| formula | space group | case | theory | remark | total bismuth spin population [electrons] | total oxygen spin population [electrons] | total yttrium spin population [electrons] |
|---|---|---|---|---|---|---|---|
| cubic Y₂O₃ | No. 206 | Bi_Y center, q = +1, S = 1/2, 6-fold coordinated Y site with a mean O–Y distance of 2.28 Å, approximate S₆ symmetry | PBEsol on HSE06 geometries | this charge is never the stable one | 0.17 | 0.79 | 0.04 |